- In2Ga2AlP5(11-20) surface (space group R3m, rhombohedral), film 4.0 angstroms in thickness: SevenNet-l3i5 (machine-learned potential) γ_surf 0.5 J/m^2
- face-centered cubic Co(110) surface, film 20.0 angstroms in thickness: PBEsol (remark: doubtful: it includes the strain energy of another functional's geometry) γ_surf 2.8 J/m^2; vs experimental value: Co (Fm-3m): mean surface energy 2.282 J/m² (high temperature, near melting point)
- alpha-Ti (space group P63/mmc), (11-20) surface, 7.3 Å film: PBEsol (remark: doubtful: it includes the strain energy of another functional's geometry) γ_surf 2.3 J/m^2; vs experimental value: Ti (P63/mmc): mean surface energy 1.7 J/m²
- TiO2(001) surface (space group Pnma, orthorhombic), film 9.0 angstroms in thickness: Buckingham (force field) γ_surf 0.7 J/m^2; vs experimental value: TiO2 (rutile, P42/mnm): mean surface energy 2.2 J/m² (calorimetry)
- Li2NbBiO6(11-20) surface (space group R-3, rhombohedral), film 10.4 angstroms in thickness: SevenNet-l3i5 (machine-learned potential) γ_surf 0.8 J/m^2
- thortveitite-type Mg2As2O7(110) surface, film 5.1 angstroms in thickness: PBEsol γ_surf 0.7 J/m^2
- Nb2MoN3 (space group Cmcm), (100) surface, 13.1 Å film: r²SCAN+D3(BJ)-ATM (remark: doubtful: it includes the strain energy of another functional's geometry) γ_surf 2.9 J/m^2
- TiTaNbC3 (space group P3m1), (11-20) surface, 9.3 Å film: r2SCAN γ_surf 3.5 J/m^2
- Mg2ZnO3(010) surface (space group C2/m, monoclinic), film 9.1 angstroms in thickness: PBE+D3(BJ) (remark: doubtful: it includes the strain energy of another functional's geometry) γ_surf 2.3 J/m^2
- ZrTiNbN3 (space group Imm2), (010) surface, 4.4 Å film: PBEsol γ_surf 1.5 J/m^2
- zinc-blende CdO(110) surface, film 7.2 angstroms in thickness: PBE+D3 γ_surf 1.0 J/m^2; vs experimental value: CdO (Fm-3m): mean surface energy 0.5 J/m² (rough surface enthalpy from heat of dissolution of powder, heat of solution calorimetry)
- CoNi2Si6(11-20) surface (space group P-3m1, trigonal), film 3.8 angstroms in thickness: LDA (remark: doubtful: it includes the strain energy of another functional's geometry) γ_surf 1.8 J/m^2